{"compound": "gaseous Ga(CH3)(NH2)2", "method": "ωB97X-D3(BJ)", "dipole moment [D]": 0.11}
{"compound": "gaseous Ir(OOH)F5", "method": "ωB97X-D3(BJ)", "remark": "spin-contaminated", "dipole moment [D]": 3.82}
{"compound": "gaseous TeCl(NHtBu)", "system": "name: (tert-butylamido)chlorotellurium", "method": "ωB97M-V without VV10//ωB97X-D3(BJ)", "dipole moment [D]": 2.72}
{"compound": "gaseous PdCp2", "system": "name: bis(cyclopentadienyl)palladium", "method": "ωB97M-V without VV10//ωB97X-D3(BJ)", "remark": "a ground state's spin is unsure", "dipole moment [D]": 0.00}